## NbAsO₅ [P4/n], (100) facet, 9.9 Å thick film
r²SCAN results
EA: 5.4 eV

## RbAlO₂ [I-42d], (110) facet, 7.9 Å thick film
r²SCAN results
EA: 1.4 eV

## PbSn4Se5 [C2/m], (100) surface, 18.3 Å film
HSE results
remark: doubtful: the cells may differ in a second way, such as a distortion that only some of them made, so their differences needn't come from the stated change
EA: 4.3 eV

## MgSnCoF₆ [P312], (11-20) facet, 10.6 Å thick film
r²SCAN results
EA: 3.7 eV

## Hf3S4Se2 [P31m], sheet, 2 layers
r2SCAN+D3(BJ) results
remark: doubtful
EA: 5.0 eV

## Pb₂CdSTe₂ [P-3m1], (11-20) facet, 13.0 Å thick film
HISS+SOC results
remark: doubtful: the cells may differ in a second way, such as a distortion that only some of them made, so their differences needn't come from the stated change
EA: 3.9 eV

## RbSb [P2₁2₁2₁], (001) facet, 12.7 Å thick film
r²SCAN results
EA: 1.2 eV

## In₂GaP₂As [Cm], (010) facet, 4.1 Å thick film
r²SCAN results
EA: 3.5 eV

## CaHOF [Pmn2₁], (100) facet, 8.8 Å thick film
r2SCAN+rVV10 results
EA: 1.0 eV

## Hf3SnSe8 [P2/m], sheet, 1 layer
HISS results
EA: 5.7 eV

## Ba₂TiS₃Se [Immm], (010) facet, 9.8 Å thick film
GGA-PBEsol results
EA: 3.9 eV

## FeSeS [P2₁3], (001) facet, 5.5 Å thick film
TASK results
EA: 3.7 eV

## ilmenite-type CaSnO₃, (10-11) facet, 18.2 Å thick film
HSE results
EA: 2.2 eV

## MgCuInTe₃ [Cm], (010) facet, 6.6 Å thick film
HSE results
EA: 3.9 eV

## BaIn₂Te₄ [P4/nbm], (101) facet, 13.6 Å thick film
LDA results
EA: 4.4 eV

## Ba₄SiCl₄ [C2/m], (001) facet, 9.7 Å thick film
MS1 results
EA: 1.9 eV

## KNa2P [Fm-3m], (110) surface, 5.1 Å film
HSE12s results
EA: 1.9 eV

## MoZnInF₆ [P312], (11-20) facet, 11.0 Å thick film
r²SCAN results
EA: 3.5 eV

## Y₂MnAsO₈ [I-4m2], (100) facet, 10.6 Å thick film
HSE results
EA: 4.7 eV

## Li₂PbO₃ [C2/c], (010) facet, 4.6 Å thick film
HSEsol results
EA: 3.7 eV

## Cs₂PbF₆ [P-3m1], (11-20) facet, 12.8 Å thick film
r²SCAN results
EA: 4.4 eV

## Ag₂SiSe₃ [Cmc2₁], (100) facet, 6.0 Å thick film
r²SCAN results
EA: 3.8 eV

## W₂S₃Te [Cm], freestanding sheet, 2L
rVV10 results
remark: doubtful
EA: 5.3 eV

## CdZn₃S₂Se₂ [Cm], (010) facet, 9.9 Å thick film
HSE results
EA: 3.6 eV

## Sr2RuH6 [Fm-3m], (110) surface, 5.3 Å film
GGA-PBEsol results
EA: 1.7 eV

## InGa₂Sb₃ [Cmc2₁], (110) facet, 8.6 Å thick film
r2SCAN+D4+SOC results
EA: 3.7 eV

## CuAlSe₂ [R3m], (11-20) facet, 9.9 Å thick film
r2SCAN+rVV10 results
EA: 4.4 eV

## alpha-V₂O₅, (100) facet, 8.8 Å thick film
r2SCAN+D3(BJ) results
EA: 5.7 eV
experiment: V2O5 (Pmmn): electron affinity 6.46 eV

## Rb₄HfTe₄ [I-42m], (110) facet, 15.7 Å thick film
HSE results
EA: 1.7 eV

## NaLiZnO2 [C2/m], (100) surface, 21.1 Å film
r²SCAN results
EA: 1.9 eV

## CuSO₄, freestanding sheet
r²SCAN results
EA: 6.5 eV

## CuAlTe₂ [Pm], freestanding sheet, layer number N = 1
r2SCAN+D3(BJ)+SOC results
EA: 3.2 eV